Compound & Case & Method & Result \\
\hline
gas-phase ligand exchange CpNi(allyl) + BCl$_3$ → CpNiCl + BCl$_2$CH$_2$CHCH$_2$ & - & ωB97X-D3(BJ) & Ni–Cl internuclear separation for the new bond in the first-listed product 2.10 Å; BO_Mayer(Ni–Cl) of the new bond in product 1 1.02; Ni Hirshfeld charge (first product) 0.26 e; new B–C bond length in the second product 1.57 Å; Mayer bond index for the B-C bond formed in the second product 1.14; B Hirshfeld charge (product 2) 0.18 e \\
the transition state of the gas-phase silylation NiCl2 + Si2Cl6 → Ni(SiCl3)Cl + SiCl4 & triplet path & ωB97X-D3(BJ) & breaking Ni–Cl bond length 2.39 Å; Ni-Cl Mayer bond order (breaking bond) 0.44; Si···Si distance (breaking bond) 2.74 Å; Mayer bond order for the silicon–silicon bond being cleaved 0.39; incipient Ni–Si bond distance 2.35 Å; Mayer bond index for the forming Ni-Si bond 0.56 \\